[PBE0-D3(BJ)//ωB97X-D3(BJ)] electron-impact fragmentation of WF₂Cl₂ gas into the cation WFCl₂⁺ and the atomic anion F⁻ (remark: not checked against measurements; a ground state's spin is unsure): thermochemical threshold energy at 0 K = 9.98 eV
[CCSD(T)//ωB97X-D3(BJ)] gas-phase dissociative electron attachment e⁻ + SiMe2(OH)2 → SiMe(OH)2 + CH3⁻ (remark: not checked against measurements): thermochemical threshold energy at 0 K = 4.01 eV
[B2GP-PLYP-D3(BJ)//ωB97X-D3(BJ)] the gas-phase dissociative ionization e⁻ + Fe(C6H6) → Fe + C6H6⁺ + 2 e⁻ (remark: not checked against measurements): thermochemical threshold energy at 0 K = 9.32 eV
[B2GP-PLYP-D3(BJ)//ωB97X-D3(BJ)] gas-phase dissociative ionization e⁻ + Si(nPr)(OMe)2 → Si(OMe)2 + nPr⁺ (rearranged) + 2 e⁻ (remark: not checked against measurements): thermochemical threshold energy at 0 K = 8.72 eV